DFT results

compound & functional & remark & bond dissociation enthalpy at 298 K [kJ/mol] \\
\hline
gas-phase reaction ZrPhCl3 → ZrCl3 + Ph & CCSD(T)//PBE0-D3(BJ) & not checked against measurements & 335.8 \\
the gas-phase reaction Hf(CF3)Cl3 → HfCl3 + CF3 & CCSD(T)//PBE0-D3(BJ) & not checked against measurements & 297.4 \\
gas-phase reaction ZnCl(NEt2) → ZnCl + NEt2 & CCSD(T)//PBE0-D3(BJ) & not checked against measurements & 314.7 \\
gas-phase reaction PMe2(NH2) → PMe2 + NH2 & CCSD(T)//PBE0-D3(BJ) & not checked against measurements & 335.1 \\